Simulation summary

Within PBE, monoclinic tin scandium telluride Sn₂Sc₂Te₅ in Cm is found to have an electron band mass of 0.79 mₑ.
Within PBE, monoclinic Cu₄Mn₂SiGeS₈ in Pm is found to have a formation enthalpy of -0.46 eV atom⁻¹.